Computed values

## intermetallic NiSn, (11-20)-oriented film, approx. thickness 14 Å, Al instead of the outermost Sn
DFT-r2SCAN results
work function: 4.26 eV

## calcium manganese fluoride (CaMnF5) (#15), point defect Sn_Mn, site fraction 1/4
vdW-DF2 results
remark: not the ground state
net spin moment of the cell: 13 μB
largest spin moment on one atom: 4.028 μB

## V5Sn (Cmmm), (100) surface, 6.5 Å film
DFT-PBEsol results
density of states within about 0.2 eV of the Fermi level: 1.298 states/eV per atom

## scandium monogermanide (#141), (101) surface, t_film = 7.6 Å
DFT-PBEsol results
work function: 2.90 eV

## intermetallic MoAl (#129), (100) surface, t_film = 4.8 Å
DFT-PBEsol results
work function: 4.19 eV

## intermetallic MnCo3 (#139), (100) surface, t_film = 8.6 Å
DFT-PBEsol results
remark: doubtful
mean distance to the nearest neighbour: 2.402 Å
distance between the film's outermost nuclei: 7.205 Å
shortest distance between two atoms: 2.374 Å

## Zn7Al (Fm-3m), Si substituting for Al, 1 in 4
EV93 results
density of states within about 0.4 eV of the Fermi level: 0.306 states/eV per atom

## intermetallic Ca2Pd2Cu, (100)-oriented film, around 7 Å in thickness, indices relative to the ordered structure's axes, outermost Ca exchanged for Sr
DFT-HSE06 results
work function: 2.84 eV

## intermetallic V4Rh (#12)
SevenNet-l3i5 (machine-learned potential) results
remark: without LO-TO splitting
top optical phonon: 261 cm⁻¹

## KH2N (#18), (010) surface, t_film = 10.5 Å
DFT-HSE06 results
ionization potential: 3.78 eV

## calcium yttrium gold germanide (CaYAuGe) (#216)
TASK results
theoretical band gap: 0.00 eV

## Au2CuSn4 (C2/m)
DFT-PBEsol results
remark: without LO-TO splitting
top optical phonon: 198 cm⁻¹